Computed values

[LDA] Mo4SeS2Te5 (Cm) (remark: doubtful: it includes the strain energy of another functional's geometry): excess enthalpy over a mechanical mixture of Cm Mo4S3Te5 and Cm Mo4Se3Te5 = -4.036 meV per atom
[LDA] Mo4Se2STe5 (#8) (remark: doubtful: it includes the strain energy of another functional's geometry): excess enthalpy over a mechanical mixture of Cm Mo4S3Te5 and Cm Mo4Se3Te5 = 1.477 meV per atom